First-principles data

Hartree-Fock run on Pd2TeSeS2 [P1], P1 site ordering, fraction of unlike pairs = 67% (remark: doubtful: it includes the strain energy of another functional's geometry) finished: relative energy vs. P21 ordering = 63.92 meV atom⁻¹